Simulation summary

The (100) surface plane of ZrAu3 (space group Pmmn) (4.8 Å thick layer) was studied in r2SCAN+SOC (remark: doubtful: it includes the strain energy of another functional's geometry), where its specific surface energy equals 1.19 J/m2.
Within r²SCAN, the (11-20) surface plane of Nb2C (space group P-3m1) (4.7 Å thick layer) is found to have a specific surface energy of 3.12 J/m2.
Within optB88-vdW, the (0001) surface plane of Ni3Sn-type Ni3In (6.2 Å thick layer) (remark: doubtful: it includes the strain energy of another functional's geometry) is found to have a specific surface energy of 1.73 J/m2.
Within MACE-MPA-0 (machine-learned potential), the (110) surface plane of Sc5Co4Pd (space group P4/mmm) (6.5 Å thick layer) is found to have a specific surface energy of 1.54 J/m2.
The (100) surface plane of Ta3Al2 (space group P4/mbm) (17.3 Å thick layer) was studied in MACE-MPA-0 (machine-learned potential), where its specific surface energy equals 2.33 J/m2.
The (10-10) surface of YScIr (space group P-62m) (6.1 Å film) was studied in GGA-PBEsol, where its specific surface energy equals 1.35 J/m2.
The (001) surface plane of Al (10.0 Å thick layer) was studied in DFT-LDA, where its specific surface energy equals 1.11 J/m2. As measured, Al (Fm-3m) has a mean surface energy of 0.98 J/m² (solid-vapor surface).
Within HSE, the (010) surface plane of Sb3Te2Se2 (space group C2/m) (10.7 Å thick layer) (remark: doubtful: it includes the strain energy of another functional's geometry) is found to have a specific surface energy of 0.23 J/m2.
Within HSE, the (11-20) surface plane of ordered In0.2Al0.8P0.8As0.2 (space group R3m) (7.9 Å thick layer) is found to have a specific surface energy of 0.84 J/m2.
Within HSE, the (110) surface of Ru2CoNi2Al5 (space group P4/mmm) (8.3 Å film) (remark: doubtful: it includes the strain energy of another functional's geometry) is found to have a specific surface energy of 2.09 J/m2.
Within GGA-PBEsol, the (11-20) surface plane of CaZnPH (space group P6_3mc) (6.0 Å thick layer) is found to have a specific surface energy of 0.85 J/m2.
The (101) surface of W2Mo5 (space group I4/mmm) (9.3 Å film) was studied in HSE (remark: doubtful: it includes the strain energy of another functional's geometry), where its specific surface energy equals 3.86 J/m2.
Within HISS, the (001) surface plane of Bi2SO6 (space group C2/c) (15.6 Å thick layer) (remark: doubtful: it includes the strain energy of another functional's geometry) is found to have a specific surface energy of 0.33 J/m2.
Within DFT-LDA, the (001) surface plane of Ti2AlO5 (space group Cmcm) (9.7 Å thick layer) (remark: doubtful: it includes the strain energy of another functional's geometry) is found to have a specific surface energy of 1.80 J/m2.
The (100) surface plane of Ni2GaGe2 (space group Pmmn) (8.0 Å thick layer) was studied in SevenNet-0 (machine-learned potential), where its specific surface energy equals 0.53 J/m2.
The (001) surface plane of AuSn (space group Pnma) (11.1 Å thick layer) was studied in HSE (remark: doubtful: it includes the strain energy of another functional's geometry), where its specific surface energy equals 0.61 J/m2.
Within r²SCAN, the (100) surface plane of VMo (space group Pmmn) (9.2 Å thick layer) is found to have a specific surface energy of 3.25 J/m2.
Within SevenNet-l3i5 (machine-learned potential), the (100) surface of SrIrNiSb2 (space group P4/nmm) (13.6 Å film) is found to have a specific surface energy of 0.50 J/m2.
The (110) surface plane of AuCuSi (space group F-43m) (6.1 Å thick layer) was studied in vdW-DF3-opt1, where its specific surface energy equals 1.10 J/m2.
The (001) surface plane of AgAs2 (space group P2_1/c) (7.7 Å thick layer) was studied in r²SCAN, where its specific surface energy equals 0.82 J/m2.
The (110) surface plane of Ti4Fe5Al (space group P4/mmm) (4.1 Å thick layer) was studied in SevenNet-l3i5 (machine-learned potential), where its specific surface energy equals 1.91 J/m2.
Within GGA-PBEsol, the (001) surface plane of Pd2Ni (space group I4/mmm) (16.3 Å thick layer) is found to have a specific surface energy of 1.81 J/m2.
The (11-20) surface plane of HfNiP (space group P6_3/mmc) (3.7 Å thick layer) was studied in GGA-PBEsol, where its specific surface energy equals 2.23 J/m2.
The (100) surface plane of SrNiGe3 (space group I4mm) (8.7 Å thick layer) was studied in r²SCAN, where its specific surface energy equals 0.82 J/m2.
The (0001) surface plane of Ag3Te (space group P6_3/mmc) (9.5 Å thick layer) was studied in AM05 (remark: doubtful: it includes the strain energy of another functional's geometry), where its specific surface energy equals 0.69 J/m2.
The (110) surface plane of L21 ZrNi2Ga (10.7 Å thick layer) was studied in r²SCAN, where its specific surface energy equals 1.67 J/m2.
The (11-20) surface plane of Rh3Co4 (space group R-3m) (6.5 Å thick layer) was studied in GAM (remark: doubtful: it includes the strain energy of another functional's geometry), where its specific surface energy equals 2.28 J/m2.
The (11-20) surface plane of MnCuGa (space group P-6m2) (8.1 Å thick layer) was studied in AM05 (remark: doubtful: it includes the strain energy of another functional's geometry), where its specific surface energy equals 1.90 J/m2.
Within r2SCAN+SOC, the (111) surface plane of Sc2Ir6B (space group Fm-3m) (18.4 Å thick layer) is found to have a specific surface energy of 2.56 J/m2.
The (110) surface plane of ZrPd2Ag (space group P4/mmm) (7.3 Å thick layer) was studied in HSE (remark: doubtful: it includes the strain energy of another functional's geometry), where its specific surface energy equals 1.37 J/m2.
The (11-20) surface plane of CsScS2 (space group P6_3/mmc) (7.7 Å thick layer) was studied in GGA-PBEsol, where its specific surface energy equals 0.41 J/m2.
The (110) surface plane of MgLaSi2 (space group I4_1/amd) (4.5 Å thick layer) was studied in MACE-MPA-0 (machine-learned potential), where its specific surface energy equals 1.02 J/m2.